Computed values

sodium nickel phosphate (Cc, #9) | r2SCAN+U | net magnetic moment μ 0.0 μB/atom
Cs₉MgI₁₁ (P6₃, #173) | HSE06 | theoretical energy band gap 2.7 eV
U3N5 (C2/m) | r2SCAN | volumetric mass density 11.48 g/cc | energy above the convex hull of competing phases 30 meV per atom | atomization energy per atom 6.68 eV per atom | D(E_F) 0.29 per eV per atom
tungsten dinitride (P2₁/c, #14), ISPIN = 1 | r2SCAN | formation energy -0.3 eV per atom
Ti₃OsIr (I4mm, #107) | PBEsol | formation energy -0.7 eV per atom
SO (C2221) | r2SCAN+rVV10 | net magnetic moment μ 0.0 μB/atom
Gd₂Ni₂O₅ (Pmc2₁, #26) | r2SCAN+U | V/N 12 Å³/atom
La3Si3Sb (Cmcm) | r2SCAN (remark: the magnetic order is undecided) | highest magnetic moment on any atom 0.14 μ_B | Fermi-level spin polarization magnitude 14 %